Computed values

compound  symmetry  functional  unscreened Drude ħω_p [eV]  lowest bare plasma energy over all polarisations [eV]  ħω of the lowest plasmon [eV]  solar absorptance at zero transmittance [%]  T_lum (film thickness 10 nm) [%]  spectral extent of optical hyperbolicity [eV]
Zr3RhIr2Zn3  P-62m  DFT (r2SCAN)  3.42  3.27  15.39  43  24  0.00
Hf4CoZn3  P4/mmm  DFT (r2SCAN)  2.59  2.01  15.65  46  20  0.00